{"compound": "substitution step from [MoO3(OH)]⁻ to [MoO3(H3SiO4)]⁻ in water (H4SiO4 consumed, H2O released)", "system": "ligand, in any protonation state: silicate", "method": "ωB97M-V/SMD//B3LYP-D4 with no outer waters", "remark": "not checked against measurements, and ωB97M-V/SMD's mean absolute error on binding constants is 8.1 log units", "log K at 25 °C": 0.8, "standard Gibbs free energy of reaction at 25 °C [kJ/mol]": -4.8}
{"compound": "ligand exchange reaction [RuO(H2O)5]²⁺ + H2O2 → [Ru(HO2)(OH)(H2O)4]²⁺ + H2O in water", "system": "ligand, in any protonation state: peroxide", "method": "r2SCAN-D4/SMD//B3LYP-D4 with 12 explicit outer waters", "remark": "not checked against measurements, and ωB97M-V/SMD's mean absolute error on binding constants is 1.8 log units", "log K at 25 °C": 9.2}
{"compound": "complexation of aqueous [Sn(OH)4(H2O)2] by NH3 to form [Sn(NH3)(OH)4(H2O)] with loss of H2O", "method": "PBE0-D3(BJ)/SMD//B3LYP-D4 with 12 explicit outer waters", "remark": "not checked against measurements, and ωB97M-V/SMD's mean absolute error on binding constants is 1.8 log units", "log K at 25 °C": 5.6}
{"compound": "reaction of aqueous TeO(OH)2(H2O) with HF to form TeF(OH)3(H2O)", "method": "ωB97M-V/SMD//B3LYP-D4 with no outer waters", "remark": "not checked against measurements, and ωB97M-V/SMD's mean absolute error on binding constants is 8.1 log units", "log K at 25 °C": 6.2, "standard Gibbs free energy of reaction at 25 °C [kJ/mol]": -35.7}
{"compound": "equilibrium in water between reactants [NbOCl(OH)3(H2O)]⁻ + Cl⁻ + H⁺ and products [NbOCl2(OH)2(H2O)]⁻ + H2O", "method": "PBE0-D3(BJ)/SMD//B3LYP-D4 with no outer waters and a literature proton hydration energy", "remark": "not checked against measurements, and ωB97M-V/SMD's mean absolute error on binding constants is 8.1 log units", "log K at 25 °C": 10.0}
{"compound": "substitution step from [SbF(OH)3]⁻ to [SbF2(OH)2]⁻ in water (HF consumed, H2O released)", "method": "ωB97M-V/C-PCM//B3LYP-D4 with no outer waters", "remark": "not checked against measurements, and ωB97M-V/SMD's mean absolute error on binding constants is 8.1 log units", "log K at 25 °C": 10.0}
{"compound": "ligand exchange between [Sn(OH)6]²⁻ and H2O2 in water (yielding [Sn(HO2)(OH)5]²⁻ + H2O)", "system": "ligand, in any protonation state: peroxide", "method": "PBE0-D3(BJ)/SMD//B3LYP-D4 with 12 explicit outer waters", "remark": "not checked against measurements, and ωB97M-V/SMD's mean absolute error on binding constants is 1.8 log units", "log K at 25 °C": 2.8}
{"compound": "the aqueous equilibrium [Si(C2H4NO2)(OH)3] + C2H5NO2 ⇌ [Si(C2H4NO2)2(OH)2] + H2O", "system": "ligand, in any protonation state: glycinate", "method": "ωB97M-V/SMD//B3LYP-D4 with no outer waters", "remark": "not checked against measurements, and ωB97M-V/SMD's mean absolute error on binding constants is 8.1 log units", "log K at 25 °C": 1.5, "standard Gibbs free energy of reaction at 25 °C [kJ/mol]": -8.4}
{"compound": "complexation of aqueous [GeF3(OH)(H2O)2] by HF to form [GeF4(H2O)2] with loss of H2O", "method": "ωB97M-V/C-PCM//B3LYP-D4 with no outer waters", "remark": "not checked against measurements, and ωB97M-V/SMD's mean absolute error on binding constants is 8.1 log units", "log K at 25 °C": 5.8}
{"compound": "substitution step from [Si(C2O4)(OH)3]⁻ to [Si(C2O4)2(OH)(H2O)]⁻ in water (C2H2O4 consumed, H2O released)", "system": "ligand, in any protonation state: oxalate", "method": "r2SCAN-D4/SMD//B3LYP-D4 with 12 explicit outer waters", "remark": "not checked against measurements, and ωB97M-V/SMD's mean absolute error on binding constants is 1.8 log units", "log K at 25 °C": 2.6}
{"compound": "ligand exchange [Hf(OH)6]²⁻ + C6H8O7 → [Hf(C6H5O7)(OH)3]²⁻ + 3 H2O in water", "system": "ligand, in any protonation state: citrate", "method": "ωB97M-V/C-PCM//B3LYP-D4 with no outer waters", "remark": "not checked against measurements, and ωB97M-V/SMD's mean absolute error on binding constants is 8.1 log units", "log K at 25 °C": 31.6}
{"compound": "complexation of aqueous [Si(OH)4] by C3H4O4 to form [Si(C3H3O4)(OH)3] with loss of H2O", "system": "ligand, in any protonation state: malonate", "method": "PBE0-D3(BJ)/SMD//B3LYP-D4 with no outer waters", "remark": "not checked against measurements, and ωB97M-V/SMD's mean absolute error on binding constants is 8.1 log units", "log K at 25 °C": -4.5}
{"compound": "ligand exchange reaction [TiO(H2O)5]²⁺ + H3PO4 → [TiO(H3PO4)(H2O)4]²⁺ + H2O in water", "system": "ligand, in any protonation state: phosphate", "method": "ωB97M-V/SMD//B3LYP-D4 with 12 explicit outer waters", "remark": "not checked against measurements, and ωB97M-V/SMD's mean absolute error on binding constants is 1.8 log units", "log K at 25 °C": -0.1, "standard Gibbs free energy of reaction at 25 °C [kJ/mol]": 0.6}
{"compound": "aqueous equilibrium [ZrCl(OH)(H2O)6]²⁺ + Cl⁻ + H⁺ ⇌ [ZrCl2(H2O)6]²⁺ + H2O", "method": "LC-ωPBE-D3(BJ)/SMD//B3LYP-D4 with no outer waters and a literature proton hydration energy", "remark": "not checked against measurements, and ωB97M-V/SMD's mean absolute error on binding constants is 8.1 log units", "log K at 25 °C": 3.4}
{"compound": "equilibrium in water between reactants [VO2(OH)2]⁻ + Cl⁻ + H⁺ and products [VO2Cl(OH)]⁻ + H2O", "method": "r2SCAN-D4/SMD//B3LYP-D4 with 12 explicit outer waters", "remark": "not checked against measurements, and ωB97M-V/SMD's mean absolute error on binding constants is 1.8 log units", "log K at 25 °C": -1.1}
{"compound": "the aqueous equilibrium [TiO(H2O)5]²⁺ + NO3⁻ + H⁺ ⇌ [Ti(NO3)(OH)(H2O)4]²⁺ + H2O", "system": "ligand, in any protonation state: nitrate", "method": "PBE0-D3(BJ)/SMD//B3LYP-D4 with no outer waters and a literature proton hydration energy", "remark": "not checked against measurements, and ωB97M-V/SMD's mean absolute error on binding constants is 8.1 log units", "log K at 25 °C": -6.0}
{"compound": "the aqueous equilibrium [TiO(OH)4]²⁻ + C2H5NO2 ⇌ [TiO(C2H4NO2)(OH)3(H2O)]²⁻", "system": "ligand, in any protonation state: glycinate", "method": "PBE0-D3(BJ)/SMD//B3LYP-D4 with no outer waters", "remark": "not checked against measurements, and ωB97M-V/SMD's mean absolute error on binding constants is 8.1 log units", "log K at 25 °C": 2.5}
{"compound": "the aqueous equilibrium [TaO(OH)3(H2O)2] + Cl⁻ + H⁺ ⇌ [TaCl(OH)4(H2O)] + H2O", "method": "ωB97M-V/SMD//B3LYP-D4 with 12 explicit outer waters plus a DLPNO-CCSD(T) correction found without them", "remark": "not checked against measurements, and ωB97M-V/SMD's mean absolute error on binding constants is 1.8 log units", "log K at 25 °C": -2.9}
{"compound": "aqueous-phase complexation reaction TaO(OH)3(H2O)2 + C7H5NO4 ⇌ Ta(C7H3NO4)(OH)3(H2O) + 2 H2O", "system": "ligand, in any protonation state: dipicolinate", "method": "ωB97M-V/C-PCM//B3LYP-D4 with no outer waters", "remark": "not checked against measurements, and ωB97M-V/SMD's mean absolute error on binding constants is 8.1 log units", "log K at 25 °C": 17.4}
{"compound": "the aqueous equilibrium [Zr(OH)4(H2O)2] + C2H4O2 ⇌ [Zr(C2H3O2)(OH)3(H2O)2] + H2O", "system": "ligand, in any protonation state: acetate", "method": "DLPNO-CCSD(T)/CBS//B3LYP-D4 plus ωB97M-V/SMD solvation with no outer waters", "remark": "not checked against measurements, and ωB97M-V/SMD's mean absolute error on binding constants is 8.1 log units", "log K at 25 °C": 4.6}
{"compound": "complexation of aqueous [TaO(C2H4NO2)(OH)2(H2O)] by C2H5NO2 to form [TaO(C2H4NO2)2(OH)(H2O)] with loss of H2O", "system": "ligand, in any protonation state: glycinate", "method": "PBE0-D3(BJ)/SMD//B3LYP-D4 with 12 explicit outer waters", "remark": "not checked against measurements, and ωB97M-V/SMD's mean absolute error on binding constants is 1.8 log units", "log K at 25 °C": -0.4}
{"compound": "ligand exchange [Zr(OH)4(H2O)2] + NO3⁻ + H⁺ → [Zr(NO3)(OH)3(H2O)2] + H2O in water", "system": "ligand, in any protonation state: nitrate", "method": "ωB97M-V/SMD//B3LYP-D4 with 12 explicit outer waters plus a DLPNO-CCSD(T) correction found without them", "remark": "not checked against measurements, and ωB97M-V/SMD's mean absolute error on binding constants is 1.8 log units", "log K at 25 °C": 2.0}
{"compound": "[TiOF4]²⁻(aq) + HF(aq) ⇌ [TiF5(OH)]²⁻(aq)", "method": "ωB97M-V/SMD//B3LYP-D4 with 12 explicit outer waters plus a DLPNO-CCSD(T) correction found without them", "remark": "not checked against measurements, and ωB97M-V/SMD's mean absolute error on binding constants is 1.8 log units", "log K at 25 °C": 2.4}
{"compound": "ligand exchange between [WO2(HPO4)(OH)2(H2O)]²⁻ and H3PO4 in water (yielding [WO2(HPO4)(H2PO4)(OH)(H2O)]²⁻ + H2O)", "system": "ligand, in any protonation state: phosphate", "method": "PBE0-D3(BJ)/SMD//B3LYP-D4 with no outer waters", "remark": "not checked against measurements, and ωB97M-V/SMD's mean absolute error on binding constants is 8.1 log units", "log K at 25 °C": 10.1}
{"compound": "substitution step from [SbF5(OH)]⁻ to [SbF6]⁻ in water (HF consumed, H2O released)", "method": "LC-ωPBE-D3(BJ)/SMD//B3LYP-D4 with no outer waters", "remark": "not checked against measurements, and ωB97M-V/SMD's mean absolute error on binding constants is 8.1 log units", "log K at 25 °C": 3.3}
{"compound": "reaction [Zr(OH)4(H2O)2] + Br⁻ + H⁺ ⇌ [ZrBr(OH)3(H2O)2] + H2O in aqueous solution", "method": "ωB97M-V/C-PCM//B3LYP-D4 with no outer waters and a literature proton hydration energy", "remark": "not checked against measurements, and ωB97M-V/SMD's mean absolute error on binding constants is 8.1 log units", "log K at 25 °C": 2.9}
{"compound": "ligand-exchange reaction [VO2(H2O)4]⁺ + C6H8O7 → [VO(C6H7O7)(OH)(H2O)]⁺ + 3 H2O in aqueous solution", "system": "ligand, in any protonation state: citrate", "method": "r2SCAN-D4/SMD//B3LYP-D4 with 12 explicit outer waters", "remark": "not checked against measurements, and ωB97M-V/SMD's mean absolute error on binding constants is 1.8 log units", "log K at 25 °C": 3.3}
{"compound": "aqueous-phase complexation reaction Ti(OH)4(H2O)2 + C5H9NO2 ⇌ Ti(C5H8NO2)(OH)3(H2O) + 2 H2O", "system": "ligand, in any protonation state: L-prolinate", "method": "r2SCAN-D4/SMD//B3LYP-D4 with 12 explicit outer waters", "remark": "not checked against measurements, and ωB97M-V/SMD's mean absolute error on binding constants is 1.8 log units", "log K at 25 °C": 5.3}
{"compound": "complexation of aqueous [WO2(C2H4NO2)(OH)(H2O)] by C2H5NO2 to form [WO2(C2H4NO2)(C2H5NO2)(OH)] with loss of H2O", "system": "ligand, in any protonation state: glycinate", "method": "r2SCAN-D4/SMD//B3LYP-D4 with 12 explicit outer waters", "remark": "not checked against measurements, and ωB97M-V/SMD's mean absolute error on binding constants is 1.8 log units", "log K at 25 °C": -2.7}
{"compound": "aqueous equilibrium [TaO(OH)4(H2O)]⁻ + C6H6O2 ⇌ [TaO(C6H4O2)(OH)2(H2O)]⁻ + 2 H2O", "system": "ligand, in any protonation state: catecholate", "method": "r2SCAN-D4/SMD//B3LYP-D4 with 12 explicit outer waters", "remark": "not checked against measurements, and ωB97M-V/SMD's mean absolute error on binding constants is 1.8 log units", "log K at 25 °C": 8.8}
{"compound": "the aqueous equilibrium [Ge(OH)4] + C3H4O4 ⇌ [Ge(C3H3O4)(OH)3] + H2O", "system": "ligand, in any protonation state: malonate", "method": "r2SCAN-D4/SMD//B3LYP-D4 with no outer waters", "remark": "not checked against measurements, and ωB97M-V/SMD's mean absolute error on binding constants is 8.1 log units", "log K at 25 °C": -2.5}
{"compound": "substitution step from [Ge(OH)5]⁻ to [Ge(C3H2O4)(OH)3(H2O)]⁻ in water (C3H4O4 consumed, H2O released)", "system": "ligand, in any protonation state: malonate", "method": "ωB97M-V/C-PCM//B3LYP-D4 with no outer waters", "remark": "not checked against measurements, and ωB97M-V/SMD's mean absolute error on binding constants is 8.1 log units", "log K at 25 °C": 6.8}